DFT results

Crystal & Space group & System & measured & Method & Remark & Result \\
\hline
triclinic LaNb$_2$O$_6$ (lanthanum niobium oxide) & P$\bar{1}$ & - & - & r2SCAN & - & enthalpy of formation -3.17 eV per atom \\
Pt & Fm-3m & (331) surface & work function = 5.12 eV (single crystal, (331) face, field emission) & r2SCAN & - & WF 5.41 eV \\
double perovskite La$_2$MgSnO$_6$ & - & - & - & r2SCAN+rVV10 & - & CBM effective mass 0.71 m₀ \\
Zr3NiO & Cmcm & - & - & r2SCAN & - & incompressibility 162 GPa \\
monoclinic Ba$_3$Zn$_6$Si$_4$TeO$_{20}$ & C2/m & - & Ba3Zn6Si4TeO20 (monoclinic): density = 5.025 g/cm³ (X-ray) & r2SCAN & - & theoretical density 5.03 g/cc; decomposition energy (negative if stable) -12 meV per atom; cohesive energy (E$_{coh}$) 5.18 eV per atom \\
ZrFeSi & Pnma & (201) surface & - & r2SCAN & - & WF 3.91 eV \\
WMo2O6 & P42/mnm & - & - & r2SCAN+U+rVV10 & - & enthalpy of formation -2.12 eV per atom \\
triclinic Sr$_{16}$SnSi$_7$O$_{32}$ & P1 & - & - & r2SCAN0 & - & theoretical density 4.68 g/cc; decomposition energy (negative if stable) 29 meV per atom \\
rhombohedral Hf$_3$TaC$_4$ (hafnium tantalum carbide) & R$\bar{3}$m & neutral missing C atom (VC) & - & r2SCAN & - & vacancy-induced Δμ$_{tot}$ 0.00 μ_B \\
tetragonal Ta-Ni-Zn compound TaNi$_5$Zn$_2$ & I4/mmm & - & - & r2SCAN & - & magnetic moment 0.00 Bohr magnetons per atom \\
CaCdSe2 & P-4m2 & (001) surface & - & r2SCAN+rVV10 & may be polar & surface energy per unit area 1.60 J/m^2 \\
trigonal Ba$_7$SrTa$_{32}$O$_{88}$ (barium strontium tantalum oxide) & P312 & - & - & r2SCAN & - & magnetic moment 0.00 Bohr magnetons per atom \\
MgSeO4 & Cmcm & (112) surface & - & r2SCAN+rVV10 & - & E$_{vac}$ − E$_{CBM}$ (semilocal DFT) 4.68 eV; IE (semilocal DFT) 8.64 eV \\
tetragonal Mg$_2$HgZnS$_4$ (magnesium mercury zinc sulfide) & I$\bar{4}$2m & - & - & HSE06 & - & theoretical lowest direct bandgap 2.80 eV; theoretical band gap with SOC 2.78 eV \\
cubic Zr$_4$Pd$_2$N (zirconium palladium nitride) & Fd$\bar{3}$m & (111) facet & - & r2SCAN & - & surface energy per unit area 2.00 J/m^2 \\
tetragonal Hf$_4$TaN$_4$ (hafnium tantalum nitride) & I4/m & Be in an interstitial position (Be$_\text{i}$) & - & r2SCAN & - & binding energy of a single interstitial Be atom -0.86 eV; volume occupied by a single inserted Be atom 7.2 Å3; ΔM$_{tot}$ of the cell on adding one Be atom 0.00 μ_B \\